According to r2SCAN+rVV10, C4H6CuN6Na2O4 (space group P2/c) has a calculated least direct gap of 1.38 eV.
According to r2SCAN, tetragonal Ag5(PO4)Te (space group P4/nmm) has a field gradient Vzz (P) of 0.154 ×10²¹ V/m², a field gradient's asymmetry (P) of 0.00, a field gradient Vzz (O) of 7.52 ×10²¹ V/m², a field gradient's asymmetry (O) of 0.12, a quadrupole coupling size (O) of 4.66 MHz and a highest NQR line (O) of 1.39 MHz.
At the r2SCAN level, NiPt3Al (space group Cmcm) shows a shear modulus of 84.9 GPa, a Young's modulus of 227 GPa, a Poisson ratio of 0.34, a density of 16 g/cm³, a hydrostatic bulk modulus of 229 GPa and a universal anisotropy index of 0.53.
At the HSE06 level, monoclinic Cr2(PO4)Br (space group P21/c) shows a sizes of the largest moments within atomic spheres (Cr) of 3.14 μB.